First-principles data

1. Zr2Ti4CrN7 (No. 139), vanadium incorporated on the Ti sublattice (site 2 of 2), 12.5% V doping: GGA-PBEsol (remark: not the ground state) density of states within about 0.4 eV of the Fermi level 0.443 states/eV per atom, spin polarisation near the Fermi level 3.53 %, net spin moment of the cell 4.97 μB, largest spin moment on one atom 2.070 μB
2. NaTi5Se8 (No. 12), neutral Ti vacancy defect (VTi) (site 3 of 3), calculated in a cell of 28 atoms: r²SCAN+SOC density of states within about 0.4 eV of the Fermi level 0.580 states/eV per atom
3. IrGa4Al (I4/mcm): r²SCAN density of states within about 0.4 eV of the Fermi level 0.340 states/eV per atom
4. Ba2CaCu2ZnO6 (No. 123), neutral interstitial Zn (Zn_i), calculated in a cell of 48 atoms: GGA-PBEsol density of states within about 0.4 eV of the Fermi level 0.125 states/eV per atom